Calculations on a defect pair of Hf-site Mg and a Li interstitial in monoclinic HfO₂ [P2₁/c] with HSE06 (remark: the host may rearrange around Mg_Hf–Li_i(+1)) yield a binding energy (positive if they attract) (Mg_Hf(0) + Li_i(+1) → Mg_Hf–Li_i(+1)) of 0.58 eV.